Calculated properties

AlB$_2$Sb$_3$ (space group #187) was studied in DFT-LDA, where its DOS within ~0.4 eV of E$_F$ equals 0.327 states/eV per atom.
Within DFT-LDA, Si8C7Ge (space group P3m1) is found to have a DOS within ~0.4 eV of E$_F$ of 0.111 states/eV per atom.